First-principles data

r2SCAN+D3(BJ) gives a neutral Al vacancy in ScGaAlN3 (P63mc) (36-atom cell) a total spin magnetic moment of the cell of 2.999 μ_B and a maximum spin magnetic moment on a single atom of 0.668 μ_B.
DFT-LDA predicts that a S_Cl center (site 2 of 2) in NiCl₂ (No. 186) (1 in 16) has a total spin magnetic moment of the cell of 15 μ_B and a maximum spin magnetic moment on a single atom of 1.380 μ_B.
WC gives Hf substituting for Zn in ZnTe (F-43m) (1 in 16) (remark: doubtful: the moment doesn't fit the electron count, so bands are partly filled on this k-mesh) a total spin magnetic moment of the cell of 1.75 μ_B and a maximum spin magnetic moment on a single atom of 1.239 μ_B.
DFT (PBEsol) predicts that a Cl_S center (site 1 of 4) in RbSbS₂ (No. 2) (1 in 16) has a total spin magnetic moment of the cell of 1 μ_B and a maximum spin magnetic moment on a single atom of 0.238 μ_B.
EV93 predicts that Pd substituting for Sc (site 1 of 2) in Sc2S3 (Fddd) (1 in 16) has a total spin magnetic moment of the cell of 0.997 μ_B and a maximum spin magnetic moment on a single atom of 0.396 μ_B.
DFT (r2SCAN) predicts that a V_S⁰ center (site 4 of 6) in a sheet of TiSnS₃Se (36-atom cell) has a total spin magnetic moment of the cell of 2 μ_B and a maximum spin magnetic moment on a single atom of 0.619 μ_B.
N12 gives a Luᵢ⁰ center in Fr₃LuF₆ (No. 87) (30-atom cell) (remark: doubtful: the moment doesn't fit the electron count, so bands are partly filled on this k-mesh) a total spin magnetic moment of the cell of 0.556 μ_B and a maximum spin magnetic moment on a single atom of 0.033 μ_B.
DFT (r2SCAN) gives Cd substituting for Ge in thortveitite-type In2Ge2O7 (C2/m) (1 in 6) a total spin magnetic moment of the cell of 2 μ_B and a maximum spin magnetic moment on a single atom of 0.729 μ_B.